Calculated properties

Calculations on CsInSnCl6 (space group Pna21) with a learned potential, harmonic, on a structure that the potential relaxed and DFT didn't yield a lowest Γ-point optical phonon frequency from a machine-learned potential (negative if imaginary) of 8 1/cm, a maximum phonon frequency at Γ from a machine-learned interatomic potential (no NAC) of 337 1/cm, a minimum phonon frequency over cell-doubling q-points with a machine-learned interatomic potential (negative values denote imaginary frequencies) of -4 1/cm and an upper limit of the phonon spectrum predicted by an ML potential of 345 1/cm.
With a learned potential, harmonic, on a structure that the potential relaxed and DFT didn't, we obtain for orthorhombic LiScTiO4 (space group Imma) a lowest Γ-point optical phonon frequency from a machine-learned potential (negative if imaginary) of -96 1/cm, a maximum phonon frequency at Γ from a machine-learned interatomic potential (no NAC) of 650 1/cm, a minimum phonon frequency over cell-doubling q-points with a machine-learned interatomic potential (negative values denote imaginary frequencies) of -85 1/cm, a largest imaginary phonon frequency from a machine-learning potential (given as negative, 0 if none) of -96 1/cm and an upper limit of the phonon spectrum predicted by an ML potential of 782 1/cm.
With a learned potential, harmonic, on a structure that the potential relaxed and DFT didn't, we obtain for TlSbTe2 (space group P-1) a lowest Γ-point optical phonon frequency from a machine-learned potential (negative if imaginary) of 14 1/cm, a maximum phonon frequency at Γ from a machine-learned interatomic potential (no NAC) of 175 1/cm, a minimum phonon frequency over cell-doubling q-points with a machine-learned interatomic potential (negative values denote imaginary frequencies) of 10 1/cm, a largest imaginary phonon frequency from a machine-learning potential (given as negative, 0 if none) of 0 1/cm, an upper limit of the phonon spectrum predicted by an ML potential of 179 1/cm and a mean phonon frequency ⟨ω⟩ (MLIP) of 78 1/cm.
With PET-OMat, harmonic, on a structure that the potential relaxed and DFT didn't, we obtain for LiTi4MnBi2 (space group I4/mcm) a lowest Γ-point optical phonon frequency from a machine-learned potential (negative if imaginary) of -61 1/cm, a maximum phonon frequency at Γ from a machine-learned interatomic potential (no NAC) of 469 1/cm, a minimum phonon frequency over cell-doubling q-points with a machine-learned interatomic potential (negative values denote imaginary frequencies) of -62 1/cm, a largest imaginary phonon frequency from a machine-learning potential (given as negative, 0 if none) of -62 1/cm and an upper limit of the phonon spectrum predicted by an ML potential of 470 1/cm.
With a learned potential, harmonic, on a structure that the potential relaxed and DFT didn't, we obtain for cubic LiCaP (space group F-43m) a lowest Γ-point optical phonon frequency from a machine-learned potential (negative if imaginary) of 278 1/cm, a maximum phonon frequency at Γ from a machine-learned interatomic potential (no NAC) of 295 1/cm, a minimum phonon frequency over cell-doubling q-points with a machine-learned interatomic potential (negative values denote imaginary frequencies) of 90 1/cm, a largest imaginary phonon frequency from a machine-learning potential (given as negative, 0 if none) of 0 1/cm, an upper limit of the phonon spectrum predicted by an ML potential of 364 1/cm and a mean phonon frequency ⟨ω⟩ (MLIP) of 232 1/cm.
With a learned potential, harmonic, on a structure that the potential relaxed and DFT didn't, we obtain for rhombohedral Rb2Pb2O3 (space group R-3m) a lowest Γ-point optical phonon frequency from a machine-learned potential (negative if imaginary) of -78 1/cm, a maximum phonon frequency at Γ from a machine-learned interatomic potential (no NAC) of 667 1/cm, a minimum phonon frequency over cell-doubling q-points with a machine-learned interatomic potential (negative values denote imaginary frequencies) of -80 1/cm, a largest imaginary phonon frequency from a machine-learning potential (given as negative, 0 if none) of -80 1/cm and an upper limit of the phonon spectrum predicted by an ML potential of 699 1/cm.
With a learned potential, harmonic, on a structure that the potential relaxed and DFT didn't, we obtain for orthorhombic CsCuCd2Se3 (space group Ama2) (element: Cs) a lowest Γ-point optical phonon frequency from a machine-learned potential (negative if imaginary) of 30 1/cm, a maximum phonon frequency at Γ from a machine-learned interatomic potential (no NAC) of 244 1/cm, a minimum phonon frequency over cell-doubling q-points with a machine-learned interatomic potential (negative values denote imaginary frequencies) of 20 1/cm, a largest imaginary phonon frequency from a machine-learning potential (given as negative, 0 if none) of 0 1/cm, an upper limit of the phonon spectrum predicted by an ML potential of 246 1/cm and a mean phonon frequency ⟨ω⟩ (MLIP) of 111 1/cm.
With PET-MAD, harmonic (on a structure that the potential relaxed and DFT didn't), we obtain for Li3BN2 (space group C2/m) a lowest Γ-point optical phonon frequency from a machine-learned potential (negative if imaginary) of 32 1/cm, a maximum phonon frequency at Γ from a machine-learned interatomic potential (no NAC) of 1696 1/cm, a minimum phonon frequency over cell-doubling q-points with a machine-learned interatomic potential (negative values denote imaginary frequencies) of -111 1/cm, a largest imaginary phonon frequency from a machine-learning potential (given as negative, 0 if none) of -111 1/cm and an upper limit of the phonon spectrum predicted by an ML potential of 1798 1/cm.